According to DFT (r2SCAN), AgMg$_{6}$Sc in No. 123 has a ħω_p (intraband, unscreened) of 4.83 eV, a lowest bare plasma energy over all polarisations of 4.09 eV, a lowest plasmon excitation energy of 11.07 eV, a −Re(ε)/Im(ε) at a wavelength of 633 nm of 0.81, a solar-weighted absorptance of an optically thick sample of 27 % and a fraction of daylight transmitted by a 10-nm-thick film of 22 %.
At the r²SCAN+rVV10 level, Cl$_{6}$CsNaRh in No. 149 shows a minimum Rh–Cl interatomic distance of 2.33 Å, a minimum Na–Cl interatomic distance of 2.74 Å and a minimum Cs–Cl interatomic distance of 3.41 Å.